Calculated properties

* H/Si(100)-(2×1) with H-Si-Si-H dimers, etch step (*Si)2(*SiH)SiH + HCl(g) → (*Si)2SiHCl + *SiH2 (HCl breaking the Si-Si dimer bond; doped with P; P in place of a subsurface Si, two bonds from the site), 1.18 nm² cell: r2SCAN+rVV10 (remark: a state is metallic, and so sensitive to the k-mesh; for very heavy doping, and the dopant's effect is uncertain by about 0.1 eV) ZPE correction to the reaction energy (separated reactants → product) 0.07 eV
* substitutional fluorine impurity (F_O) in amorphous In-Ga-Zn-O of composition In:Ga:Zn = 2:3:1, at an O site originally bonded to In at 2.05 Å, In at 2.08 Å, In at 2.11 Å: HISS (remark: a learned potential made the glass; not checked against measurements; one site in one model) O vacancy filling energy relative to ½F2 (q = 0 empty, q = +1 filled, EF at the CBM, negative if exothermic) -4.39 eV, O vacancy filling energy relative to ½F2 (q = +2 empty, q = +1 filled, EF at the CBM, negative if exothermic) -5.02 eV
* reaction H2* + Cl* → HCl* + H* on Mo/Si-terminated tetragonal MoSi2(110): optB88-vdW//rev-vdW-DF2 (remark: not checked against measurements) reaction energy for separately adsorbed reactants and products 1.33 eV
* 4H-SiC, Cu atom occupying a C lattice site, on the 2a site with 4 Si neighbours at a mean 1.89 Å: DD-RSH-CAM nearest-neighbor Cu-Si distance (charge state 0) 2.13 Å, off-center displacement of Cu (charge state 0) 0.02 Å, nearest-neighbor Cu-Si distance (charge state -1) 2.08 Å, off-center displacement of Cu (charge state -1) 0.31 Å, nearest-neighbor Cu-Si distance (charge state -2) 2.06 Å, off-center displacement of Cu (charge state -2) 0.06 Å
* O atom loss from gaseous SbOCl3 to form SbCl3: PBE0-D3(BJ)//ωB97X-D3(BJ) (remark: not checked against measurements) BDE(0 K) 2.16 eV
* the reaction 5 Al(C2H5)3(g) + TiI4(g) → TiAl(s) + 4 Al(C2H5)2I(g) + 7 C2H2(g) + 21/2 H2(g): RPBE//rev-vdW-DF2 (remark: this method missed its lab check, putting depositions too far uphill) ΔEel for the reaction 19.43 eV, ΔrG at 200 °C, pi = 1 bar for every gas 7.20 eV, ΔrG at 300 °C, pi = 1 bar for every gas 5.18 eV, ΔrG at 400 °C, pi = 1 bar for every gas 3.13 eV
* Te at the Σ9 symmetric tilt grain boundary with [1-10] tilt axis and (221) habit plane in fcc Cu, substituting for Cu 2.2 Å from the boundary plane, one solute atom per 0.77 nm²: r2SCAN meta-GGA (remark: this method missed its lab check) solute segregation energy, referenced to a substitutional site in bulk Cu (negative values favour segregation) -0.37 eV
* gas-phase dissociative electron attachment e⁻ + Si(SiMe3)Cl2 → SiCl2⁻ + SiMe3: CCSD(T)//ωB97X-D3(BJ) (remark: not checked against measurements) 0 K thermochemical threshold energy 0.60 eV